Simulation summary

formula  symmetry  method  remark  result
BaSrSn  Pnma  DFT-HSE06  -  calculated minimum direct band gap 0.46 eV; calculated E_gap with SO coupling 0.44 eV; calculated spin-orbit-corrected direct band-gap energy 0.44 eV
Rb2CaCe2S6  C2/m  r2SCAN+rVV10  -  energy above the ground-state hull 46 meV/atom; cohesive energy (E_coh) 4.81 eV per atom; crystal density 3.40 g cm⁻³
Li2AgLaCl6  R3  DFT-r2SCAN  -  conduction-band density-of-states effective mass 44 mₑ; conduction-band effective DOS at room temperature 7.4e+21 cm^-3; energy difference between the first and second conduction bands 0.03 eV; hole effective mass 5.4 mₑ; m_dh* 7.1 mₑ; effective valence band density of states (300 K) 4.8e+20 cm^-3
Nb14MoIr  P4/mmm  DFT-r2SCAN  metallic, and in good metals electrons carry most of the heat  bulk/shear modulus ratio 3.56; longitudinal speed of sound 5.31 km s⁻¹; shear wave velocity 2.40 km s⁻¹; average sound velocity 2.71 km s⁻¹; θ_Debye 310 K; minimum lattice thermal conductivity κ_min 0.84 W/(m·K)